Computed values

We ran r²SCAN + spin-orbit coupling on InNbS2 (P-6m2, #187) (r2SCAN structure) and found that its average Fermi velocity is 5.22 ×10⁵ m/s.
We ran DFT (r2SCAN) on Hf2CuSi4 (Cmcm, #63) (r2SCAN structure, axes c < a < b) and found that its average Fermi velocity is 5.91 ×10⁵ m/s.
When ZrReSi (P-62m) (r2SCAN structure) is calculated with hybrid DFT (HSE06), the average Fermi velocity is 4.58 ×10⁵ m/s.
When Ba3Ge2N2 (P2_1/m, #11) (r2SCAN structure, axes b < a < c) is calculated with DFT (r2SCAN) (remark: without dispersion, so weakly bound layers or chains may lie too far apart), the average Fermi velocity is 4.43 ×10⁵ m/s.
When TaPt3 (P2_1/m, #11) (r2SCAN structure, axes a < b < c) is calculated with r²SCAN + spin-orbit coupling, the average Fermi velocity is 3.70 ×10⁵ m/s.
We ran DFT (PBEsol) on LiCaPb (P-6m2, #187) (r2SCAN structure) and found that its average Fermi velocity is 4.56 ×10⁵ m/s.
When SrIn4 (C2/m) (r2SCAN structure, axes b < c < a) is calculated with DFT (PBEsol), the average Fermi velocity is 7.41 ×10⁵ m/s.
We ran DFT (r2SCAN) on YZnGa (P6_3/mmc, #194) (r2SCAN structure) and found that its average Fermi velocity is 6.14 ×10⁵ m/s.